When RhCl₃ on the (111) surface of rhodium precovered with 9.9 CO species per nm² (slab cell with a surface area of 1.01 nm²) is calculated with rev-vdW-DF2, the minimum Rh-Rh bond length between adsorbate and surface is 2.62 Å, the shortest Cl-Rh distance (adsorbate Cl, surface Rh) is 2.40 Å and the longest Rh–Cl bond in the adsorbed species is 2.29 Å.